DFT results

Formula	Space group	System	Theory	Result
Al₂ScYN₄	No. 12	under biaxial strain of -1.2% in the (010) plane	DFT-PBEsol	average volume per atom 10.4 Å^3/atom
SrCu2Al3	P6/mmm	-	DFT-r2SCAN	DOS near EF (about ±0.2 eV) 0.293 states/eV per atom